Task: estimate the RPA@PBEsol result for Co₃Fe (Pm3̄m) (remark: doubtful: it includes the strain energy of another functional's geometry).
Answer: mixing enthalpy (reference states: Fe and Co, both in space group Fm3̄m) -39.64 meV atom⁻¹